First-principles data

[r2SCAN ΔSCF on r2SCAN+rVV10 geometries] clean Ru(0001), C atom (bonded to H and 2 C, and to Ru of the surface; one of 4 alike) of intact adsorbed RuCp2, adsorption density 0.99 nm⁻² (remark: its lab check passed, but had no case like this; partly dissociated, with a bond stretched by over 18%): C 1s binding energy (referenced to the Fermi level, calibrated to one measured line) = 284.11 eV
[PBEsol ΔSCF on r2SCAN+rVV10 geometries] bare 4H-SiC(11-20), surface C atom (bonded to 3 Si, and to B of the adsorbate; 0.1 Å above the adsorbate-free surface's top heavy atom) beside reacted BCl3 (split into BCl2 (on C and Si) and Cl (on Si)), coverage 0.93 per nm² (remark: its lab check passed, but had no case like this; other products may be lower): binding energy E_b of the carbon 1s level with respect to the vacuum level of the surface without adsorbates (calibrated to one measured line) = 289.05 eV, carbon 1s core-electron binding energy shift (ΔCEBE) from the same level in the substrate = 0.95 eV
[PBEsol ΔSCF on r2SCAN+rVV10 geometries] bare β-Si3N4(0001), C atom (bonded to H, 2 C and Co; one of 5 alike) of intact adsorbed CoCp(CO)2, coverage 0.67 per nm² (remark: its lab check passed, but had no case like this; the surface is metastable, as it has a lower form): binding energy E_b of the carbon 1s level with respect to the vacuum level of the surface without adsorbates (calibrated to one measured line) = 290.45 eV
[PBEsol ΔSCF on r2SCAN+rVV10 geometries] clean α-Al2O3(1-102), C atom (in C2H3O2; bonded to 2 O and C) of reacted acetic acid (split into C2H3O2 (on Al) and H (on O)), adsorption density 0.82 nm⁻² (remark: other products may be lower; less sure, as electrons probably drifted into a level that the hole pulls down): binding energy E_b of the carbon 1s level with respect to the vacuum level of the surface without adsorbates (calibrated to one measured line) = 294.36 eV
[PBEsol ΔSCF on r2SCAN+rVV10 geometries] OH-terminated m-ZrO2(-111) (4.5 bridging OH nm⁻²), C atom (bonded to 3 H and Ga; C-Ga 2.00 Å; one of 2 alike) of intact adsorbed GaMe3, adsorption density 0.75 nm⁻² (remark: its lab check passed, but had no case like this; a bond of the surface opens): binding energy E_b of the carbon 1s level with respect to the vacuum level of the surface without adsorbates (calibrated to one measured line) = 287.90 eV
[PBEsol ΔSCF on r2SCAN+rVV10 geometries] (101) face of alpha-cristobalite SiO2 carrying 4.9 hydroxyls per square nanometre as single silanols, C atom (in C9H17N2O3Zr; bonded to H, 2 C and Zr; C-C 1.38 to 1.42 Å, C-Zr 2.53 Å) of the adsorbed product of the step O-Zr(C5H5)(NMe2)2* + O3 → O-Zr(NMe2)2(C5H5O3)* (earlier: ZrCp(NMe2)3 binds at O-H and loses NMe2 as HNMe2), adsorption density 0.61 nm⁻² (remark: its lab check passed, but had no case like this; the product may have lower forms; less sure, as electrons probably drifted into a level that the hole pulls down): binding energy E_b of the carbon 1s level with respect to the vacuum level of the surface without adsorbates (calibrated to one measured line) = 290.99 eV
[r2SCAN ΔSCF on r2SCAN+rVV10 geometries] clean Rh(111), C atom (in CH2; bonded to 2 H, and to 3 Rh of the surface) of the adsorbed product of the step Me* → CH2* + H* (earlier: Me is adsorbed alone), adsorption density 1.01 nm⁻² (remark: the product may have lower forms): C 1s binding energy (referenced to the Fermi level, calibrated to one measured line) = 283.62 eV
[PBEsol ΔSCF on r2SCAN+rVV10 geometries] hydroxylated anatase TiO2(001), with 4.7 terminal OH per nm², C atom (in C7H18NSi, which has no bond to the surface; bonded to 3 H and Si; C-Si 1.85 Å; one of 2 alike) of reacted trimethyl(pyrrolidino)silane (turned into C7H18NSi (with H from the slab, with no bond to the surface)), coverage 0.78 per nm² (remark: its lab check passed, but had no case like this; the real surface's full reconstruction is left out; other products may be lower): binding energy E_b of the carbon 1s level with respect to the vacuum level of the surface without adsorbates (calibrated to one measured line) = 290.35 eV
[r2SCAN ΔSCF on r2SCAN+rVV10 geometries] amorphous Si2N2O with 1.7 NH2, 3.4 OH and 3.4 NH per nm², C atom (bonded to 3 H and N; one of 8 alike) of intact adsorbed Hf(NMe2)4, coverage 0.85 per nm² (remark: its lab check passed, but had no case like this; one small patch, and a learned potential made the glass; the surface is metastable, as it has a lower form): binding energy E_b of the carbon 1s level with respect to the vacuum level of the surface without adsorbates (calibrated to one measured line) = 290.51 eV
[r2SCAN ΔSCF on r2SCAN+rVV10 geometries] clean W(110), C atom (in CO; bonded to O, and to 4 W of the surface) of the adsorbed product of the step CCTBA → CO* + C11H10Co2O5* (CCTBA dissociates at its Co-C bond), adsorption density 0.88 nm⁻² (remark: its lab check passed, but had no case like this; the product may have lower forms): C 1s binding energy (referenced to the Fermi level, calibrated to one measured line) = 284.70 eV
[r2SCAN ΔSCF on r2SCAN+rVV10 geometries] InAs(110) (clean surface), C atom (in C2H6N; bonded to 3 H and N; one of 2 alike) of the adsorbed product of the step Hf(NMe2)4 → Hf(NMe2)3* + NMe2*, adsorption density 0.64 nm⁻² (remark: its lab check passed, but had no case like this; the product may have lower forms): binding energy E_b of the carbon 1s level with respect to the vacuum level of the surface without adsorbates (calibrated to one measured line) = 289.40 eV
[r2SCAN ΔSCF on r2SCAN+rVV10 geometries] adsorbate-free cubic-phase TaN(100) with structural distortion, C atom (bonded to 2 H, C and Al) of intact adsorbed AlEt3, adsorption density 0.65 nm⁻² (remark: its lab check passed, but had no case like this; the thin slab distorts; the surface is metastable, as it has a lower form; the slab is probably too thin, so it may be 0.4 eV off; the hole is probably overscreened in this small cell): C 1s binding energy (referenced to the Fermi level, calibrated to one measured line) = 284.53 eV
[RPBE ΔSCF on r2SCAN+rVV10 geometries] clean Pd(111), C atom (bonded to N and 2 C, and to Pd of the surface) of intact adsorbed aniline, adsorption density 0.95 nm⁻² (remark: its lab check passed, but had no case like this): C 1s binding energy (referenced to the Fermi level, calibrated to one measured line) = 285.51 eV